First-principles data

HSE06 predicts that NbV₅Ta in P1̄, #2 has a density of states within about 0.4 eV of the Fermi level of 0.912 states/eV per atom and an energy of mixing from Ta6Nb and V6Nb in the R-3 structure of 13.45 meV/atom. HISS predicts that a La dopant on a Ca site in CaBa₃ in C2/m, #12 (substitution level 1/8) has a density of states within about 0.4 eV of the Fermi level of 1.437 states/eV per atom.